{"formula": "(103) tetragonal Zr2Au surface", "sg": "No. 139", "xc": "r²SCAN+rVV10", "remark": "perhaps lowered by a distortion", "E_surf [J m⁻²]": 1.79}
{"formula": "hexagonal DyNiAl", "sg": "No. 189", "xc": "r2SCAN", "formation energy per atom [eV atom⁻¹]": -0.62}